1. ordered Sb2S1.5Te1.5 in No. 1, Br replacing Te (BrTe) (site 3 of 3), 1 out of 9: PBE+D3(BJ) a-axis lattice constant 4.118 Å, b 7.090 Å, lattice parameter c 9.814 Å, mean dopant-site bond length (CN = 3) 3.042 Å, change in average atomic volume 0.900 %